With DFT-r2SCAN, we obtain for Au at the Σ13 (320)[001] STGB in fcc Cu (solute on the Cu site 1.7 Å away from the interface plane, boundary area of 0.69 nm² per solute atom) (remark: this method missed its lab check) a dopant or impurity segregation energy, bulk Cu substitutional site as zero (negative if trapped) of -0.27 eV.